compound  space group  system  functional  remark  result
monoclinic HfO2  P21/c  La on Hf's site next to N on O's site, charge -1, spin 1/2, on the O site with 4 Hf at a mean 2.20 Å, about C1 symmetry, nucleus: O with 3 Hf at 2.05 to 2.15 Å, 2.79 Å from the atom with the most spin  PBEsol on HSE06 geometries  this charge is never the stable one  ¹⁷O isotropic hyperfine coupling constant -6.72 MHz; ¹⁷O dipolar hyperfine coupling T (A∥ = a_iso + 2T) -6.95 MHz; ¹⁷O NQCC -0.52 MHz; Voronoi atomic spin population ρ 0.044 electrons
β-gallium sesquioxide  C2/m  zinc at the gallium position complexed with magnesium at the gallium position, charge -1, spin 1/2, on the Ga site with 4 O at a mean 1.84 Å and the Ga site with 6 O at a mean 2.00 Å, about C1 symmetry, nucleus: O with 1 Ga at 1.88 Å, 1 Zn at 1.99 Å and 1 Mg at 2.07 Å, with the most spin  r2SCAN on HSE06 geometries  in a test radical the isotropic part was over 25% off the all-electron value  ¹⁷O isotropic hyperfine coupling constant -95.9 MHz; ¹⁷O dipolar hyperfine coupling T (A∥ = a_iso + 2T) -108 MHz
α-aluminum(III) oxide  R3̄c  interstitial hydrogen complexed with zirconium at the aluminum position, charge +1, spin 1/2, about C1 symmetry, nucleus: O with 4 Al at 1.88 to 2.00 Å and 1 H at 2.12 Å, 2.12 Å from the atom with the most spin  DD-PBE0 on HSE06 geometries  this charge is never the stable one  ¹⁷O isotropic hyperfine coupling constant -18.9 MHz; ¹⁷O dipolar hyperfine coupling T (A∥ = a_iso + 2T) -6.14 MHz; ¹⁷O NQCC 2.24 MHz; Voronoi atomic spin population ρ 0.032 electrons
baddeleyite (zirconium(IV) oxide)  -  oxygen self-interstitial complexed with silicon at the zirconium position, charge +1, spin 1/2, about C1 symmetry, nucleus: O with 1 O at 1.32 Å, 1 Si at 1.85 Å and 1 Zr at 2.71 Å, part of the defect and with the most spin  HSE06  -  ¹⁷O isotropic hyperfine coupling constant -48.1 MHz; ¹⁷O dipolar hyperfine coupling T (A∥ = a_iso + 2T) -95.9 MHz; Voronoi atomic spin population ρ 0.524 electrons; integrated s spin density inside the atomic PAW sphere 0.009 electrons; l = 1 component of the spin population in the atom's PAW sphere 0.457 electrons
HfZrO4  Pc  Al on Zr's site next to Si on Hf's site, polar orthorhombic phase, Hf and Zr in alternate (001) planes, charge 0, spin 1/2, about C1 symmetry, nucleus: O with 1 Si at 1.79 Å, 1 Zr at 2.50 Å and 1 Hf at 2.74 Å, with the most spin  r2SCAN on HSE06 geometries  a lower, rearranged state exists; in a test radical the isotropic part was over 25% off the all-electron value  ¹⁷O isotropic hyperfine coupling constant -90.2 MHz; ¹⁷O dipolar hyperfine coupling T (A∥ = a_iso + 2T) -107 MHz
low quartz (silicon(IV) oxide)  -  interstitial fluorine complexed with sulfur at the oxygen position, charge 0, spin 1/2, about C1 symmetry, nucleus: O with 2 Si at 1.61 to 1.62 Å, 3.19 Å from the atom with the most spin  DD-PBE0 on HSE06 geometries  -  ¹⁷O isotropic hyperfine coupling constant -6.05 MHz; ¹⁷O dipolar hyperfine coupling T (A∥ = a_iso + 2T) -1.43 MHz; ¹⁷O NQCC -5.55 MHz; Voronoi atomic spin population ρ 0.013 electrons
alpha-quartz germanium(IV) oxide  P3₁21  titanium at the germanium position, charge +1, spin 1/2, about C1 symmetry, nucleus: O with 1 Ge at 1.76 Å and 1 Ti at 1.76 Å, 2.88 Å from the atom with the most spin  r2SCAN on HSE06 geometries  a lower, rearranged state exists; in a test radical the isotropic part was over 25% off the all-electron value  ¹⁷O isotropic hyperfine coupling constant -5.68 MHz; ¹⁷O dipolar hyperfine coupling T (A∥ = a_iso + 2T) -7.32 MHz
C-type yttrium sesquioxide  -  oxygen vacancy complexed with aluminum at the yttrium position, charge -1, spin 1/2, on the Y site with 6 O at a mean 2.28 Å, about C1 symmetry, nucleus: O with 4 Y at 2.25 to 2.31 Å, 4.16 Å from the atom with the most spin  DD-PBE0 on HSE06 geometries  -  ¹⁷O isotropic hyperfine coupling constant -7.25 MHz; ¹⁷O dipolar hyperfine coupling T (A∥ = a_iso + 2T) -1.56 MHz; ¹⁷O NQCC -0.79 MHz; Voronoi atomic spin population ρ 0.025 electrons
MgO (magnesium monoxide)  -  gallium at the magnesium position complexed with boron at the magnesium position, charge +1, spin 1/2, about Cs symmetry, nucleus: O with 5 Mg at 1.97 to 2.05 Å, 2.76 Å from the atom with the most spin  DD-PBE0 on HSE06 geometries  this charge is never the stable one  ¹⁷O isotropic hyperfine coupling constant -40.5 MHz; ¹⁷O dipolar hyperfine coupling T (A∥ = a_iso + 2T) -4.67 MHz; ¹⁷O NQCC 1.61 MHz; Voronoi atomic spin population ρ 0.041 electrons
rutile SnO2  P42/mnm  Cd on Sn's site, charge -1, spin 1/2, about C2h symmetry, nucleus: O with 2 Sn at 2.04 Å and 1 Cd at 2.15 Å, with the most spin, mean of 2 alike  PBEsol on HSE06 geometries  -  ¹⁷O isotropic hyperfine coupling constant -30.6 MHz; ¹⁷O dipolar hyperfine coupling T (A∥ = a_iso + 2T) -34.8 MHz; ¹⁷O NQCC 7.95 MHz; Voronoi atomic spin population ρ 0.225 electrons
HfSiO₄ (hafnium(IV) silicate)  I4₁/amd  vanadium at the hafnium position, charge 0, spin 1/2, about D2d symmetry, nucleus: O with 1 Si at 1.63 Å and 2 Hf at 2.12 to 2.26 Å, 4.33 Å from the atom with the most spin, mean of 8 alike  DD-PBE0 on HSE06 geometries  -  ¹⁷O isotropic hyperfine coupling constant -0.20 MHz; ¹⁷O dipolar hyperfine coupling T (A∥ = a_iso + 2T) -0.19 MHz; Voronoi atomic spin population ρ 0.000 electrons
ZnO (zinc monoxide)  -  copper at the zinc position complexed with aluminum at the zinc position, charge +1, spin 1/2, about Cs symmetry, nucleus: O with 4 Zn at 1.97 to 1.98 Å, 4.98 Å from the atom with the most spin  DD-PBE0 on HSE06 geometries  -  ¹⁷O isotropic hyperfine coupling constant -1.20 MHz; ¹⁷O dipolar hyperfine coupling T (A∥ = a_iso + 2T) -0.61 MHz; ¹⁷O NQCC -0.31 MHz; Voronoi atomic spin population ρ 0.003 electrons